HSE06 predicts that a substitutional Lu impurity at the Hf site complexed with an O vacancy in baddeleyite-type HfO2 (charge 0, spin 1/2, on the O site with 3 Hf at a mean 2.08 Å, about C1 symmetry, nucleus: Hf with 6 O at 2.03 to 2.22 Å, with the most spin) (remark: hardly checked against measurements for such a metal; the orbital term is left out, and may be large; the isotropic part lacks core polarization) has a principal ¹⁷⁷Hf hyperfine value (smallest in size) of 155 MHz, a principal ¹⁷⁷Hf hyperfine value (middle in size) of 160 MHz and a principal ¹⁷⁷Hf hyperfine value (largest in size) of 199 MHz.